Compound	Symmetry	Theory	Heat of formation [eV atom⁻¹]
ordered Ga₀.₅Al₁.₅O₃	Pna2₁	HSE06	-2.83
MgPdSn intermetallic	F4̄3m	PBEsol	-0.55
silver aluminum selenide (Ag₃Al₅Se₉)	Pna2₁	r²SCAN+rVV10	-0.78
Ba7Sn4Sb3O21	R-3m	r²SCAN+rVV10	-2.42